Simulation summary

| Crystal | Case | Functional | Remark | O 1s core-level shift (CLS) from the mean O binding energy in the pristine film [eV] |
|---|---|---|---|---|
| amorphous In-Ga oxide (In:Ga = 1:1) | O atom (of a hydroxyl; neighbours In at 2.16 Å (which has 6 O), In at 2.19 Å (6 O), In at 2.40 Å (4 O); H at 0.970 Å; 0.97 Å from the defect) at interstitial H (charge -1; as a hydroxyl; nearest metals In at 2.5 Å, In at 2.5 Å, In at 2.6 Å, In at 2.8 Å and Ga at 3.0 Å) | LAK ΔSCF on r2SCAN geometries | a learned potential made the glass; metals trap two of the electrons, and in HSE06 such forms are almost never as stable as charge +1; includes a lasting rearrangement of the glass; without the cell's charged background, about 0.2 eV higher per unit of positive charge | 1.83 |